DFT results

According to r2SCAN, a ThCr2Si2-type LaIr2Si2(001) slab (top layer La, then Si) has a work function of 2.42 eV.

According to r²SCAN with HSE06 band edges, a F substitutional on O (F_{O}) in barytocalcite barium calcium carbonate (2e site at (0.64, 0.25, 0.51), most favorable growth conditions for the defect) (remark: further charges may be stable) has a formation energy with Fermi level in mid gap of 2.44 eV.

According to r²SCAN with HSE06 band edges, a F interstitial (F_{i}) in potassium hexafluorogermanate [P-3m1, trigonal] has a unpaired electrons (charge +1) of 0.00, a unpaired electrons (charge 0) of 1 and a unpaired electrons (charge -1) of 0.00.

According to DD-RSH-CAM, interstitial Ta in Sr2TaN3 [C2/c] (remark: further charges may be stable) has a transition level above valence band (+5/+3) of 1.47 eV, a transition level below conduction band (+5/+3) of 2.53 eV, a transition level above valence band (+3/+1) of 2.35 eV, a transition level below conduction band (+3/+1) of 1.65 eV, a transition level above valence band (+1/0) of 2.80 eV and a transition level below conduction band (+1/0) of 1.20 eV.

At the r²SCAN with HSE06 band edges level, the Cu interstitial (Cu_{i}) in α-strontium cyanamide shows a unpaired electrons (charge +2) of 1, a unpaired electrons (charge +1) of 0.00, a unpaired electrons (charge 0) of 1 and a unpaired electrons (charge -1) of 0.00.

At the r2SCAN level, a dilute Mn solute in ZrNiBi [F-43m] (remark: it replaces Bi) shows a heat of solution at saturation of -0.92 eV, a change of volume of -7.3 Å³ per solute atom and a solute moment of 1.4 μB.

According to HSE06, a N substitutional on O (N_{O}) in magnesium oxide [Fm-3m, cubic] has a net spin moment (charge +3) of 0 μB, a net spin moment (charge +1) of 2 μB, a net spin moment (charge 0) of 1 μB and a net spin moment (charge -1) of 0 μB.

According to r²SCAN with HSE06 band edges, the H interstitial (H_{i}) in Ba3 N8 O6 P6 [P-3, trigonal] has a transition level above valence band (+1/-1) of 2.72 eV and a transition level below conduction band (+1/-1) of 3.31 eV.

At the PBE0 level, a Mg substitutional on Ge (Mg_{Ge}) in alpha-quartz germanium dioxide [P3_121, trigonal] shows a transition level above valence band (-1/-2) of 3.22 eV.

At the r²SCAN with HSE06 band edges level, a Mn substitutional on Ta (Mn_{Ta}) in Na1 O8 Ta3 [Ibam, orthorhombic] (Wyckoff 8j, x = 0.24, y = 0.26, z = 0) shows an emission width at 300 K (hole capture at charge -2) of 0.63 eV.

According to r2SCAN, a neutral vacant vanadium site (Va_{V}) in C1 S2 V6 [C2/m, monoclinic] (V-rich chemical potentials, position 4i, (x, y, z) = (0.35, 0, 0.57)) has a unrelaxed formation energy of 1.92 eV and a change of net moment of 0.0 μB.

At the r2SCAN level, the vacancy–N complex (Va_{Sc}–N_{O}) in cubic scandium oxide shows a binding energy (positive if they attract) (N_O(+4) + v_Sc(0) → N_O–v_Sc(+4)) of 4.91 eV, a binding energy (positive if they attract) (N_O(+2) + v_Sc(0) → N_O–v_Sc(+2)) of 5.36 eV, a binding energy (positive if they attract) (N_O(+1) + v_Sc(0) → N_O–v_Sc(+1)) of 4.97 eV, a binding energy (positive if they attract) (N_O(0) + v_Sc(0) → N_O–v_Sc(0)) of 4.32 eV, a binding energy (positive if they attract) (N_O(0) + v_Sc(-3) → N_O–v_Sc(-3)) of 0.16 eV and a binding energy (positive if they attract) (N_O(-1) + v_Sc(-3) → N_O–v_Sc(-4)) of -1.38 eV.

At the r²SCAN with HSE06 band edges level, a Li substitutional on Zn (Li_{Zn}) in zinc silicate [I-42d, tetragonal] (remark: further charges may be stable) shows an emission width at 300 K (electron capture at charge 0) of 0.74 eV.

At the r²SCAN with HSE06 band edges level, Eu on Sr's site in SrMg3SiN4 [I41/a] shows a zero phonon line (electron capture at charge +1) of 2.29 eV, a relaxation energy (electron capture at charge +1) of 0.49 eV, a mean phonon energy (electron capture at charge +1) of 64 meV, a lower bound on the Huang Rhys factor (electron capture at charge +1) of 7.7, a classical barrier to nonradiative capture (electron capture at charge +1) of 1.65 eV and an emission peak if radiative (electron capture at charge +1) of 1.80 eV.

According to HSE06, a strontium zirconate(001) slab [Cmcm, orthorhombic] (top layer Sr2O2, then O, from the bulk band edges) has an electron affinity of -0.12 eV.

According to r²SCAN with HSE06 band edges, an Al substitutional on Ti (Al_{Ti}) in Ba2 O6 Ti1 Zr1 [Fm-3m, cubic] has a transition level above valence band (0/-1) of 0.59 eV and a transition level below conduction band (0/-1) of 3.28 eV.